Computed values

HISS gives an N dangling bond (backed by two Si) near the interface of Si3N4 on the polar faces of GaN (interface 1, GaN (0001) (Ga face)/amorphous Si3N4, d = 3.3 Å into the Si3N4) (remark: one site in one model; shallow levels aren't counted; the defect moves or rebonds away from this site) a stable charge with the Fermi level at the VBM of GaN of 1 e and a stable charge with the Fermi level at the CBM of GaN of -1 e. ωB97M-V/SMD//B3LYP-D4 predicts that the aqueous cleavage of the Si-Si bond of Si(SiH3)(SnH3)(OH)-SiH3 (a cluster model of SiGeSn) by HF2⁻ (3 further explicit waters, etchant at 1 mol/L, associative path) (remark: this method missed its lab check) has an electronic energy of the reactant complex relative to the separated reactants of -45.3 kJ/mol, an electronic energy of the first transition state relative to the separated reactants (Si-F forms) of -10.0 kJ/mol, an electronic energy of the intermediate relative to the separated reactants (adduct) of -40.7 kJ/mol, an electronic energy of the second transition state relative to the separated reactants (Si-Si breaks and 2 H transfers) of 33.1 kJ/mol and an electronic energy of the product complex relative to the separated reactants of -144.4 kJ/mol. harmonic transition-state theory on r²SCAN+rVV10//rev-vdW-DF2 predicts that the reaction Rh(hfac)(CO)* → Rh(CO)* + hfac* on Rh(211) (hfac: hexafluoroacetylacetonate) (remark: the same calculation in rev-vdW-DF2 missed its lab check on barriers; the slab's lower magnetic state isn't used) has a log10 of the forward rate constant in s⁻¹ (200 °C) of 4.2, a log10 of the forward rate constant in s⁻¹ (300 °C) of 5.6, a log10 of the forward rate constant in s⁻¹ (400 °C) of 6.6 and a log10 of the backward rate constant in s⁻¹ (300 °C, per site at unit coverages) of 4.6. RPBE ΔSCF on r²SCAN+rVV10 geometries predicts that a Cl atom (bonded to W, and to Ru of the surface; one of 4 alike) of intact adsorbed WCl5 on bare, unpassivated (110) RuAl (surface coverage 1.00 nm⁻²) (remark: not checked against measurements; at best metastable, as a reacted form is lower) has a core-level Cl 2p3/2 binding-energy shift (relative to Cl bonded to H in gaseous HCl, after adding the adsorbate-free surface's work function) of -4.29 eV. HSE gives a hydrogen interstitial defect (H_{i}) in α-germanium (lowest-energy configuration for each charge state) a lowest principal value of the elastic dipole (positive if it expands the crystal) (charge +1, Fermi level at the valence band top) of 4.2 eV, a middle principal value of the elastic dipole (positive if it expands the crystal) (charge +1, Fermi level at the valence band top) of 4.2 eV and a highest principal value of the elastic dipole (positive if it expands the crystal) (charge +1, Fermi level at the valence band top) of 8.4 eV. r²SCAN+rVV10 predicts that the reaction N-H* + Hf(NMe2)4 → N-Hf(NMe2)3* + HNMe2 (Hf(NMe2)4 = tetrakis(dimethylamido)hafnium) at a full inhibitor layer of butylamine (bound by BuNH2 → C4H11N*; 1.7 per nm²) on amorphous Si3N4 with 4.3 NH2 and 4.3 NH per nm² (1.16 nm² cell) (remark: one patch of a glass that a learned potential made; the reference layer relaxed to a lower form; the slab has a lower form) has a reacting H-N distance at the transition state (shorter of two) of 1.30 Å, a reacting H-N distance at the transition state (longer of two) of 1.31 Å, a reacting Hf-N distance at the transition state (shorter of two) of 2.28 Å and a reacting Hf-N distance at the transition state (longer of two) of 2.44 Å. RPBE on rescaled rev-vdW-DF2 geometries gives H substituting for one Sc atom at a depth of 4.9 Å in Al/Sc-terminated Al3Sc(111) (H sits at the side of the vacancy, whose formation is included) (remark: the same calculation in rev-vdW-DF2 missed its lab check on pure metals) a substitution energy (H taken from gaseous ½ H2, Sc returned to solid Sc) of 2.88 eV. r²SCAN+rVV10 predicts that a ruthenium interstitial defect (Ru_{i}) in zinc-blende gallium antimonide [F-43m, #216] has a Bader charge of the Ru atom (defect charge 0) of -0.15 e. GGA-PBEsol predicts that the step running along the [011] direction on the (100) facet of cubic titanium nitride (TiN) [Fm-3m, #225] (unreconstructed single-layer step, vicinal (9 -1 1) surface, terrace width 13.4 Å, second most stable edge termination in PBEsol at mid-range chemical potentials, lowest-coordinated atom Ti (CN 3), deficit of 0.5 N atoms per period relative to bulk and terraces) has a lowering of the step energy by relaxation (per period) of 259 meV, a number of missing neighbours per period (within 2.53 Å, beyond the terraces') of 2, a step period of 2.98 Å and a step height of 2.11 Å. r²SCAN molecular dynamics gives the recoil ejection of SiF from the surface of dimerized Si(100) (2×1) carrying 3.4 F atoms/nm² on former H sites of an adlayer of one H per dimer atom (individual trajectory after a 8.689 eV surface-normal kick toward the vacuum on SiF as a whole, linked to the slab by 3 Si–Si bonds, its Si located 1.51 Å below the uppermost atom, 1.18 nm² cell at 0 K) a kinetic energy of the SiF along the normal (at 8.8 fs) of 7.70 eV, a kinetic energy of the SiF along the normal (at 19.3 fs) of 5.39 eV, a kinetic energy of the SiF along the normal (at 29.8 fs) of 3.58 eV, a kinetic energy of the SiF along the normal (at 44.8 fs) of 2.54 eV, a kinetic energy of the SiF along the normal (at 61.3 fs) of 2.02 eV and a kinetic energy of the SiF along the normal (at 79.3 fs) of 1.48 eV. ωB97X-D3(BJ) gives gaseous c-C4H7F⁺ (doublet, cation of: fluorocyclobutane) a lowest Hirshfeld spin population on one CH2 group of 0.10 and a highest Hirshfeld spin population on one CH2 group of 0.37. r²SCAN with HSE06 band edges gives substitutional molybdenum on the germanium site (Mo_{Ge}) in tetragonal GeSi3 [P-4m2, #115] (atomically ordered alloy, growth limit most favourable to defect formation, molybdenum and germanium chemical potentials of -1.41 and 0 eV, respectively, measured from the elements) (remark: the defect may not keep this charge in a larger cell; not checked against measurements) a formation energy with Fermi level at valence band top (charge -2) of 6.36 eV. PBEsol on r²SCAN geometries gives interstitial Cu in amorphous W2N (optimized from starting points in the largest free-volume pockets, avg. over sites) (remark: the same calculation in r2SCAN missed its lab check; a learned potential made the glass; other atoms move most in some hops; the glass settled further at some sites; a lower path may be missing; single hops understate the barrier to diffusion) a barrier of the easiest single hop of 0.97 eV and a solution energy at the easiest hop's saddle (against bulk Cu) of 1.66 eV. transition-state theory on optB88-vdW//r²SCAN+rVV10 predicts that bis(2,4-dimethylpentadienyl)ruthenium adsorbed on Ru (0001), bare (cell footprint 1.01 nm²) (remark: not checked against measurements; crowded by its periodic images; the adsorbed molecule has a nearly broken bond) has a Arrhenius activation energy of molecular desorption (250 °C) of 2.92 eV, a log10 of the rate constant of molecular desorption in s⁻¹ (150 °C) of -15.1, a log10 of the rate constant of molecular desorption in s⁻¹ (250 °C) of -8.5, a log10 of the rate constant of molecular desorption in s⁻¹ (350 °C) of -4.0 and a log10 of the rate constant of molecular desorption in s⁻¹ (450 °C) of -0.8. RPBE-D3//r²SCAN+rVV10 predicts that EtSH adsorbed on amorphous Al2O3 with 7.2 OH per nm² (intact molecule, surface coverage 0.90 nm^-2) (remark: not checked against measurements; one small patch, and a learned potential made the glass; the surface is metastable, as it has a lower form) has an adsorption energy (negative if bound) of -0.80 eV. B2GP-PLYP-D3(BJ)//ωB97X-D3(BJ) gives gaseous RuI2⁺ (sextet, cation of: ruthenium diiodide) (remark: a ground state's spin is unsure) an electronic energy of the quartet relative to the sextet of 0.08 eV.